Simulation summary

clean, unfunctionalized surface of amorphous HfO2, bis(ethylcyclopentadienyl)ruthenium adsorbed, simulation cell cross-section 1.19 nm² by transition-state theory on ωB97M-V//r²SCAN+rVV10 (remark: not checked against measurements; crowded by its periodic images; one patch of a glass that a learned potential made) → Arrhenius activation energy of molecular desorption (250 °C) 1.46 eV, log10 of the rate constant of molecular desorption in s⁻¹ (150 °C) 0.1, log10 of the rate constant of molecular desorption in s⁻¹ (250 °C) 3.5, log10 of the rate constant of molecular desorption in s⁻¹ (350 °C) 5.7, log10 of the rate constant of molecular desorption in s⁻¹ (450 °C) 7.3
clean (110) surface of tungsten, reaction Hf(MeCp)2Me2 → Hf(MeCp)Me2* + MeCp* (Hf(MeCp)2Me2 = dimethylbis(methylcyclopentadienyl)hafnium) at a full inhibitor layer of acetic acid (bound by AcOH → C2H3O2* + ½ H2; 7.4 per nm²), less one molecule per cell,, simulation cell cross-section 1.48 nm² by r²SCAN+rVV10 (remark: not checked against measurements; a surface atom is drawn up, over an unknown barrier; from a constrained structure, not a true saddle; its electronic state is in doubt; the inhibitors move aside, over an unknown barrier) → activation barrier (from the adsorbed state) 6.85 eV